First-principles data

the dissociation AlI3* → AlI2* + I* on the mixed Al/Ni-terminated NiAl(110) surface precovered with 2.4 dmap per nm² (1.64 nm² cell, dmap: 1-dimethylamino-2-propoxide) was studied in harmonic transition-state theory on r²SCAN+rVV10//rev-vdW-DF2 (remark: the same calculation in rev-vdW-DF2 missed its lab check on clean surfaces' barriers; it may split as it lands; the layer has a lower arrangement that the search missed; the saddle has no imaginary mode on a rigid slab; may be too fast, as any rise to the separated fragments isn't counted), where its log10 k_fwd (s⁻¹) at 200 °C equals 7.9, its log10 k_fwd (s⁻¹) at 300 °C equals 8.7 and its log10 k_fwd (s⁻¹) at 400 °C equals 9.2.